First-principles data

Within r2SCAN, interstitial O2 in a-InGaZnO4 (cavity-adjacent site, triplet η¹-O2 on In when q = 0, r(In–O) = 2.62 Å, terminal O not metal-coordinated) (remark: a learned potential made the glass; not checked against measurements, and a related check on crystals missed; one site in one model; includes a lasting rearrangement of the glass) is found to have an effective correlation energy U of -0.19 eV.
H_i near the SiO2/4H-SiC interface on the polar c-plane faces (4.7 Å into the 4H-SiC from interface 2, the C face, (000-1), of 4H-SiC against SiO2, bonded to 1 C + 1 Si at charge +1, bonded to 3 Si at charge -1) was studied in HSE06 (remark: one site in one model; this method missed its lab check), where its effective correlation energy U (charge 0) equals -1.13 eV.